First-principles data

At the r²SCAN level, Sn₄Co₂Y₃ (C2/m, No. 12) shows an elastic stiffness constant C11 of 116 GPa, an elastic stiffness constant C12 of 68.1 GPa, an elastic stiffness constant C13 of 31.0 GPa, an elastic stiffness constant C22 of 151 GPa, an elastic stiffness constant C23 of 35.0 GPa and an elastic stiffness constant C33 of 161 GPa. At the r²SCAN level, In₄AuAg₁₅ (P4/mmm, No. 123) shows an imaginary part of the interband dielectric function at 0.5 eV of 64, an imaginary part of the interband dielectric function at 0.75 eV of 60, an imaginary part of the interband dielectric function at 1 eV of 32, an imaginary part of the interband dielectric function at 1.25 eV of 15, an imaginary part of the interband dielectric function at 1.5 eV of 11 and an imaginary part of the interband dielectric function at 2 eV of 5.8.